Simulation summary

At the GGA-PBEsol level, a tantalum-on-titanium substitution in C2SiTi (P63mc) (1 out of 8) shows a unit cell dimension a of 3.173 angstrom, a cell parameter along the c axis of 10.68 angstrom, an avg. dopant–NN distance (4 neighbors) of 2.030 angstrom and a change in average atomic volume of 0.590 %.

At the GGA-PBE level, Ba3ZrTi2O9 (Amm2) shows a unit cell dimension a of 12.10 angstrom, a b of 5.899 angstrom and a cell parameter along the c axis of 5.953 angstrom.

According to r²SCAN, Hf8C5 (hafnium carbide) (R-3m) has a unit cell dimension a of 6.553 angstrom and a cell parameter along the c axis of 15.98 angstrom.

According to GGA-PBEsol, Hg2S2Te3Zn3 (Cm) has a unit cell dimension a of 7.316 angstrom, a b of 4.224 angstrom and a cell parameter along the c axis of 17.61 angstrom.

At the GGA-PBE level, a nitrogen-on-oxygen substitution (site 1 of 2) in O4SiTi (C2) (+0.5% biaxial strain in the (110) plane (cubic {100}), 6.25% N substitution) shows a unit cell dimension a of 7.958 angstrom, a b of 7.991 angstrom, a cell parameter along the c axis of 5.627 angstrom, an avg. dopant–NN distance (2 neighbors) of 1.798 angstrom and a change in average atomic volume of 0.840 %.

According to GGA-PBEsol, Zr substituting for La in LaAgPb5 (P4/mmm) (1 in 4) has a unit cell dimension a of 4.888 angstrom, a cell parameter along the c axis of 8.275 angstrom, an avg. dopant–NN distance (12 neighbors) of 3.370 angstrom and a change in average atomic volume of -1.457 %.

According to GGA-PBE, HfMoP2 (hafnium molybdenum phosphide) (Imm2) has a unit cell dimension a of 3.262 angstrom, a b of 3.425 angstrom, a cell parameter along the c axis of 11.59 angstrom, a crystal density of 8.630 g cm⁻³, an average nearest-neighbor distance ⟨d_NN⟩ of 2.508 angstrom and a smallest interatomic separation of 2.451 angstrom.

At the PBE+D3(BJ) level, Sb2O2BrI (P4mm) shows a unit cell dimension a of 3.847 angstrom, a cell parameter along the c axis of 8.656 angstrom, a crystal density of 6.252 g cm⁻³, an average nearest-neighbor distance ⟨d_NN⟩ of 2.581 angstrom and an average layer-to-layer distance of 8.656 angstrom.

At the rev-vdW-DF2 level, GeSSb2Te3 (R3m) shows a unit cell dimension a of 4.195 angstrom, a cell parameter along the c axis of 39.79 angstrom, a crystal density of 6.004 g cm⁻³, an average nearest-neighbor distance ⟨d_NN⟩ of 2.901 angstrom and an average layer-to-layer distance of 13.26 angstrom.

At the GGA-PBEsol level, a scandium-on-hafnium substitution in C15 HfZn2 (1 out of 8) shows a unit cell dimension a of 7.230 angstrom, an avg. dopant–NN distance (16 neighbors) of 3.038 angstrom and a change in average atomic volume of 0.172 %.

According to GGA-PBE, MgZn5O6 (magnesium zinc oxide) (P3m1) has a unit cell dimension a of 3.272 angstrom and a cell parameter along the c axis of 15.99 angstrom.

According to r²SCAN, a boron-on-carbon substitution (site 3 of 3) in Hf6C5 (hafnium carbide) (C2/m) (1 out of 15) has a unit cell dimension a of 5.698 angstrom, a b of 9.847 angstrom, a cell parameter along the c axis of 5.694 angstrom, an avg. dopant–NN distance (6 neighbors) of 2.334 angstrom and a change in average atomic volume of 0.742 %.

According to GGA-PBE, a germanium-on-aluminum substitution (site 1 of 4) in Al2AsIn2Sb3 (Pm) (1 out of 8) has a unit cell dimension a of 9.057 angstrom, a b of 4.453 angstrom, a cell parameter along the c axis of 12.51 angstrom, an avg. dopant–NN distance (4 neighbors) of 2.707 angstrom and a change in average atomic volume of 0.512 %.

At the PBE+D3(BJ) level, an arsenic-on-tellurium substitution in ordered WSe1.5Te0.5 (P3m1) (1 out of 4) shows a unit cell dimension a of 3.321 angstrom, a cell parameter along the c axis of 12.93 angstrom, an avg. dopant–NN distance (3 neighbors) of 2.559 angstrom and a change in average atomic volume of -1.404 %.

At the r²SCAN level, a titanium-on-hafnium substitution in CHf2N (P-3m1) (1 out of 18) shows a unit cell dimension a of 3.176 angstrom, a cell parameter along the c axis of 5.487 angstrom, an avg. dopant–NN distance (6 neighbors) of 2.260 angstrom and a change in average atomic volume of -0.876 %.

At the GGA-PBE level, Al2AsGaP2 (Imm2) shows a unit cell dimension a of 3.949 angstrom, a b of 3.950 angstrom, a cell parameter along the c axis of 16.72 angstrom, a crystal density of 3.317 g cm⁻³, an average nearest-neighbor distance ⟨d_NN⟩ of 2.406 angstrom and a smallest interatomic separation of 2.392 angstrom.